{"formula": "RuTi₂", "sg": "No. 139", "xc": "DFT (PBEsol)", "V/N [Å³ per atom]": 15}